binary-encounter-Bethe (BEB) theory on G0W0 levels//ωB97X-D3(BJ) gives gaseous InMe(AsH3) (name: (arsine)(methyl)indium) (remark: not checked against measurements) a ⟨σ_ion v⟩ for Maxwellian electrons at kT_e = 2 eV of 1.2e-15 m³/s, a ⟨σ_ion v⟩ for Maxwellian electrons at kT_e = 3 eV of 6.2e-15 m³/s, a ⟨σ_ion v⟩ for Maxwellian electrons at kT_e = 5 eV of 2.9e-14 m³/s and a ⟨σ_ion v⟩ for Maxwellian electrons at kT_e = 10 eV of 1.2e-13 m³/s.

binary-encounter-Bethe (BEB) theory on G0W0 levels//ωB97X-D3(BJ) predicts that gaseous GeMe2(OH)2 (name: dihydroxydimethylgermane) (remark: not checked against measurements) has a ⟨σ_ion v⟩ for Maxwellian electrons at kT_e = 2 eV of 1.8e-16 m³/s, a ⟨σ_ion v⟩ for Maxwellian electrons at kT_e = 3 eV of 1.9e-15 m³/s, a ⟨σ_ion v⟩ for Maxwellian electrons at kT_e = 5 eV of 1.5e-14 m³/s and a ⟨σ_ion v⟩ for Maxwellian electrons at kT_e = 10 eV of 8.5e-14 m³/s.

binary-encounter-Bethe (BEB) theory on G0W0 levels//ωB97X-D3(BJ) predicts that gaseous HfCpBr3 (name: tribromo(cyclopentadienyl)hafnium) (remark: not checked against measurements) has a ⟨σ_ion v⟩ for Maxwellian electrons at kT_e = 2 eV of 9.6e-16 m³/s, a ⟨σ_ion v⟩ for Maxwellian electrons at kT_e = 3 eV of 7.7e-15 m³/s, a ⟨σ_ion v⟩ for Maxwellian electrons at kT_e = 5 eV of 4.7e-14 m³/s and a ⟨σ_ion v⟩ for Maxwellian electrons at kT_e = 10 eV of 2.2e-13 m³/s.

binary-encounter-Bethe (BEB) theory on G0W0 levels//ωB97X-D3(BJ) predicts that gaseous Ta(O)H (name: hydridooxotantalum) (remark: not checked against measurements; a ground state's spin is unsure) has a ⟨σ_ion v⟩ for Maxwellian electrons at kT_e = 2 eV of 5.9e-16 m³/s, a ⟨σ_ion v⟩ for Maxwellian electrons at kT_e = 3 eV of 3.5e-15 m³/s, a ⟨σ_ion v⟩ for Maxwellian electrons at kT_e = 5 eV of 1.7e-14 m³/s and a ⟨σ_ion v⟩ for Maxwellian electrons at kT_e = 10 eV of 7e-14 m³/s.

binary-encounter-Bethe (BEB) theory on G0W0 levels//ωB97X-D3(BJ) predicts that gaseous NbOBr (name: bromooxoniobium) (remark: not checked against measurements) has a ⟨σ_ion v⟩ for Maxwellian electrons at kT_e = 2 eV of 6.8e-16 m³/s, a ⟨σ_ion v⟩ for Maxwellian electrons at kT_e = 3 eV of 4.4e-15 m³/s, a ⟨σ_ion v⟩ for Maxwellian electrons at kT_e = 5 eV of 2.3e-14 m³/s and a ⟨σ_ion v⟩ for Maxwellian electrons at kT_e = 10 eV of 9.9e-14 m³/s.

binary-encounter-Bethe (BEB) theory on G0W0 levels//ωB97X-D3(BJ) predicts that gaseous SnH2(OMe2) (name: (dimethyl ether)dihydridotin) (remark: not checked against measurements) has a ⟨σ_ion v⟩ for Maxwellian electrons at kT_e = 2 eV of 1e-15 m³/s, a ⟨σ_ion v⟩ for Maxwellian electrons at kT_e = 3 eV of 5.8e-15 m³/s, a ⟨σ_ion v⟩ for Maxwellian electrons at kT_e = 5 eV of 2.8e-14 m³/s and a ⟨σ_ion v⟩ for Maxwellian electrons at kT_e = 10 eV of 1.2e-13 m³/s.

binary-encounter-Bethe (BEB) theory on G0W0 levels//ωB97X-D3(BJ) gives gaseous LaCp2(SiH3) (name: bis(cyclopentadienyl)(silyl)lanthanum) (remark: not checked against measurements) a ⟨σ_ion v⟩ for Maxwellian electrons at kT_e = 2 eV of 2.4e-15 m³/s, a ⟨σ_ion v⟩ for Maxwellian electrons at kT_e = 3 eV of 1.4e-14 m³/s, a ⟨σ_ion v⟩ for Maxwellian electrons at kT_e = 5 eV of 7e-14 m³/s and a ⟨σ_ion v⟩ for Maxwellian electrons at kT_e = 10 eV of 3e-13 m³/s.

binary-encounter-Bethe (BEB) theory on G0W0 levels//ωB97X-D3(BJ) gives gaseous CoCp(CO)(thf) (name: carbonyl(cyclopentadienyl)(tetrahydrofuran)cobalt) (remark: not checked against measurements; a ground state's spin is unsure) a ⟨σ_ion v⟩ for Maxwellian electrons at kT_e = 2 eV of 1.6e-15 m³/s, a ⟨σ_ion v⟩ for Maxwellian electrons at kT_e = 3 eV of 8.8e-15 m³/s, a ⟨σ_ion v⟩ for Maxwellian electrons at kT_e = 5 eV of 4.6e-14 m³/s and a ⟨σ_ion v⟩ for Maxwellian electrons at kT_e = 10 eV of 2.2e-13 m³/s.